First-principles data

At the r2SCAN+rVV10 level, Rb2U2HfTe6 in C2/m shows a NN Hf–Te separation of 2.92 Å, a NN U–Te separation of 3.14 Å and a NN Rb–Te separation of 3.60 Å. At the r2SCAN level, Sc2Cu5Zn12 in R-3m shows a NN Cu–Zn separation of 2.48 Å, a nearest-neighbour Cu–Cu distance of 2.55 Å and a NN Sc–Cu separation of 2.92 Å. At the r2SCAN+rVV10 level, Cs3Sc2As3 in P21/m shows a NN Sc–As separation of 2.60 Å and a NN Cs–As separation of 3.53 Å. At the r2SCAN level, V3Rh4Pt in Pmma shows a NN V–Rh separation of 2.64 Å and a NN V–Pt separation of 2.65 Å. According to r2SCAN, Ti5SiSb2 in I4/mcm has a nearest-neighbour Si–Si distance of 2.55 Å, a nearest-neighbour Ti–Ti distance of 2.55 Å, a NN Ti–Si separation of 2.63 Å and a NN Ti–Sb separation of 2.73 Å. At the r2SCAN level, ordered ScSb0.75P0.25 in Cmmm shows a NN Sc–P separation of 2.75 Å and a NN Sc–Sb separation of 2.88 Å. According to r2SCAN+rVV10, Na3Bi3PaSe8 in R-3m has a NN Pa–Se separation of 2.88 Å, a NN Bi–Se separation of 2.94 Å and a NN Na–Se separation of 3.00 Å. According to r2SCAN+rVV10, PuICl in P3m1 has a NN Pu–Cl separation of 2.83 Å and a NN Pu–I separation of 3.15 Å. According to r2SCAN, RbLiCu2(SO4)2(OH)·H2O in Cm has a NN H–O separation of 0.96 Å, a NN S–O separation of 1.47 Å, a NN Li–O separation of 1.87 Å, a NN Cu–O separation of 1.93 Å and a NN Rb–O separation of 2.80 Å. At the r2SCAN level, SrPdSn in Pnma shows a NN Pd–Sn separation of 2.79 Å and a NN Sr–Pd separation of 3.17 Å. At the r2SCAN+rVV10 level, Rb2NaTlBr6 in P21/c shows a NN Tl–Br separation of 2.75 Å, a NN Na–Br separation of 2.89 Å and a NN Rb–Br separation of 3.40 Å. According to r2SCAN, Sr4RhSn in C2/c has a NN Sr–Rh separation of 3.11 Å and a NN Sr–Sn separation of 3.42 Å. According to r2SCAN, Sc2NiIrAl4 in Amm2 has a NN Ni–Al separation of 2.43 Å, a NN Ir–Al separation of 2.51 Å, a NN Sc–Ni separation of 2.64 Å and a NN Sc–Ir separation of 2.70 Å. At the r2SCAN level, Mn5Ge3 in P63/mcm shows a NN Mn–Ge separation of 2.48 Å and a nearest-neighbour Mn–Mn distance of 2.50 Å. According to r2SCAN, BiTa7O19 in P6322 has a NN Ta–O separation of 1.91 Å and a NN Bi–O separation of 2.42 Å. At the r2SCAN+U+rVV10 level, CsCd2MnI8 in P-1 shows a NN Mn–I separation of 2.73 Å, a NN Cd–I separation of 2.75 Å and a NN Cs–I separation of 3.75 Å.